[PBE+U] V6Li5O12 [P-1, #2]: lattice parameter a = 5.899 Å, unit-cell parameter b = 6.620 Å, lattice constant c = 6.781 Å